DFT results

PBEsol on HSE06 geometries predicts that a carbon–niobium defect pair (C_O–Nb_Hf) in monoclinic HfO2 in P21/c (charge +2, spin 1/2, on the O site with 3 Hf at a mean 2.08 Å, about C1 symmetry, nucleus: Hf with 7 O at 2.04 to 2.29 Å, 3.06 Å from the atom with the most spin) has an atomic spin population (Voronoi partitioning) of 0.008 electrons.
HSE predicts that a carbon–magnesium defect pair (C_Si–Mg_Si) in 4H-SiC (4H polytype, charge 0, spin 1, on the hexagonal site of Si and the quasi-cubic site of Si, about C1 symmetry, nucleus: Si with 4 C at 1.86 to 1.89 Å, 1.86 Å from the atom with the most spin) (remark: the ground state is unsure) has an atomic spin population (Voronoi partitioning) of 0.008 electrons, a l = 0 projected spin population in the atom's PAW sphere of -0.004 electrons, a p-projected spin magnetization within the atom's PAW sphere of -0.009 electrons and a d-orbital spin population in the atom's PAW sphere of 0.011 electrons.
PBEsol on HSE06 geometries predicts that rhenium at an interstitial site in Si (charge 0, spin 1/2, about D2 symmetry, nucleus: Si with 4 Si at 2.35 to 2.36 Å, 4.5 Å from the atom with the most spin, mean of 4 alike, the higher in axial coupling's size of 2 such) (remark: not a gapped ground state in this method) has an atomic spin population (Voronoi partitioning) of 0.007 electrons.
DD-PBE0 on HSE06 geometries gives an indium antisite on the phosphorus site in InP (charge -1, spin 1/2, about Cs symmetry, nucleus: P with 4 In at 2.54 to 2.57 Å, 4.32 Å from the atom with the most spin) an atomic spin population (Voronoi partitioning) of 0.039 electrons.